{"compound": "N₄Nb₂WZr (112̄0)", "space_group": "P3m1", "system": "4.5 Å thick film", "method": "PET-OMAD-S (machine-learned potential)", "surface energy [J/m2]": 2.25}
{"compound": "AgBaGaMg", "space_group": "R3m", "system": "neutral Xe interstitial defect, pure-element reservoirs, 32-atom supercell", "method": "DFT-HSE06", "remark": "doubtful: it includes the strain energy of another functional's geometry", "defect formation energy [eV]": 3.37}
{"compound": "LaCu2GaSn", "space_group": "P4/nmm", "system": "(100) surface, 4.4 Å film", "method": "DFT-PBEsol", "remark": "doubtful: the cells may differ in a second way, such as a distortion that only some of them made, so their differences needn't come from the stated change", "surface energy [J/m2]": 1.24}
{"compound": "ZrInAl2", "space_group": "I-4m2", "system": "(100) surface, 4.0 Å film", "method": "DFT-PBEsol", "surface energy [J/m2]": 1.63}
{"compound": "Pd₂Ta (010)", "space_group": "Immm", "system": "9.6 Å thick film", "method": "DFT-HSE06", "density of states within about 0.2 eV of the Fermi level [states/eV per atom]": 0.523}
{"compound": "TaCo2Al", "space_group": "Fm-3m", "system": "Hg substituting for Al, 1 in 8", "method": "DFT-PBEsol", "substitution energy [eV]": 1.88}
{"compound": "H₂MnO₇P₂", "space_group": "C2/c", "system": "Au atom occupying a Mn lattice site, substitution level 1/4", "method": "DFT-PBEsol", "net spin moment of the cell [μB]": 14, "largest spin moment on one atom [μB]": 4.118}
{"compound": "MgNiP (100)", "space_group": "P4/nmm", "system": "11.3 Å thick film", "method": "DFT-r2SCAN", "work function [eV]": 4.21}
{"compound": "MgLa2Ir3Ge4", "space_group": "C222", "system": "Sb substituting for Ge (site 1 of 3), 1 in 12", "method": "DFT-HSE06", "substitution energy [eV]": 0.27}
{"compound": "ordered Rb₀.₅K₀.₅C (010)", "space_group": "Pnma", "system": "5.7 Å thick film", "method": "DFT-PBEsol", "electron affinity [eV]": 0.77}
{"compound": "CuMg₅Pd₂", "space_group": "Pbam", "method": "rev-vdW-DF2", "density of states within about 0.4 eV of the Fermi level [states/eV per atom]": 0.315}
{"compound": "AuS₄V₂", "space_group": "Imm2", "method": "WC", "remark": "doubtful: it includes the strain energy of another functional's geometry", "energy of formation [eV/atom]": -0.84}
{"compound": "TiFePt2", "space_group": "I4/mmm", "system": "(100) surface, 7.7 Å film", "method": "EAM (force field)", "surface energy [J/m2]": 2.31}
{"compound": "Al₃Ca₃Ge₂Pd", "space_group": "P31m", "system": "Ga atom occupying a Ge lattice site, substitution level 1/6", "method": "SG4", "density of states within about 0.4 eV of the Fermi level [states/eV per atom]": 0.409}
{"compound": "ordered Ag₃In₀.₅Al₀.₅ (112̄0)", "space_group": "R3̄", "system": "11.5 Å thick film", "method": "HSEsol", "remark": "doubtful: it includes the strain energy of another functional's geometry", "surface energy [J/m2]": 0.91}
{"compound": "Al₅As₂P₂Sb (010)", "space_group": "Cm", "system": "4.0 Å thick film", "method": "DFT-PBEsol", "surface energy [J/m2]": 0.66}
{"compound": "InNTi₂", "space_group": "P6₃/mmc", "system": "Mg atom occupying an In lattice site, substitution level 1/8", "method": "SOGGA11", "substitution energy [eV]": 0.18}
{"compound": "Na3Ca2BiO6", "space_group": "Fddd", "system": "neutral Ca vacancy, 24-atom cell, from the pure elements", "method": "DFT-PBEsol", "defect formation energy [eV]": 9.37}
{"compound": "pseudo-hollandite Cr₅S₈Tl", "system": "neutral S-site vacancy (site 3 of 4), pure-element reservoirs, 28-atom supercell", "method": "DFT (LDA)", "remark": "not the ground state; doubtful: it includes the strain energy of another functional's geometry", "defect formation energy [eV]": 3.04}
{"compound": "rhombohedral LAO", "space_group": "R3̄c", "system": "Ta atom occupying an Al lattice site, substitution level 1/8", "method": "DFT-HSE06", "remark": "doubtful: differences from other cells or methods may come from unequal k-meshes, smearings or other settings", "largest spin moment on one atom [μB]": 1.163}
{"compound": "NbNi3", "space_group": "P63/mmc", "system": "(0001) surface, 6.4 Å film", "method": "DFT-r2SCAN", "work function [eV]": 4.86}
{"compound": "GeScTb", "system": "(001) thin film, t ≈ 8 Å, outermost Tb atoms replaced with Lu", "method": "DFT-HSE06", "density of states within about 0.2 eV of the Fermi level [states/eV per atom]": 1.044}
{"compound": "AlCoMn₂", "space_group": "F4̄3m", "system": "Pd atom occupying a Co lattice site, substitution level 1/8", "method": "LC-ωPBE", "remark": "doubtful: the run may have ended in a false, metastable or unconverged electronic or spin state", "net spin moment of the cell [μB]": 65, "largest spin moment on one atom [μB]": 3.839}
{"compound": "CaCu2O3", "space_group": "Pmmn", "system": "Cl substituting for O (4-fold site), 1 in 24", "method": "r²SCAN+D3(BJ)", "density of states within about 0.4 eV of the Fermi level [states/eV per atom]": 0.260}
{"compound": "AsS₄Y", "space_group": "P1̄", "system": "nanosheet, layer number N = 1", "method": "DFT (LDA)", "electron affinity [eV]": 5.19}
{"compound": "FeIr₂", "space_group": "P3̄m1", "system": "Ru atom occupying a Fe lattice site, substitution level 1/9", "method": "DFT-HSE06", "density of states within about 0.4 eV of the Fermi level [states/eV per atom]": 0.662, "spin polarisation near the Fermi level [%]": 5.56, "net spin moment of the cell [μB]": 27.37, "largest spin moment on one atom [μB]": 3.499}
{"compound": "As₂BGa₂Sb (100)", "space_group": "Imm2", "system": "3.9 Å thick film", "method": "DFT (LDA)", "electron affinity [eV]": 3.92}
{"compound": "B₂FeNi₂Pd", "space_group": "Fmm2", "method": "BEEF-vdW", "net moment [μB/atom]": 0.37}
{"compound": "3R delafossite CuO₂Y", "system": "Rh atom occupying a Cu lattice site, doped with 25% rhodium", "method": "DFT-PBEsol", "net spin moment of the cell [μB]": 1.989}
{"compound": "Pd₃Pt₄Si₈Ti", "space_group": "Pm", "system": "Co atom occupying a Pt lattice site (site 3 of 4), substitution level 1/8", "method": "DFT-PBEsol", "density of states within about 0.4 eV of the Fermi level [states/eV per atom]": 0.395}
{"compound": "Co₅NiSe₈", "space_group": "I4̄m2", "method": "WC", "density of states within about 0.4 eV of the Fermi level [states/eV per atom]": 0.716}
{"compound": "CaIn₂Ir (001)", "space_group": "Cmcm", "system": "8.0 Å thick film", "method": "DFT-HSE06", "theoretical band gap [eV]": 0.00}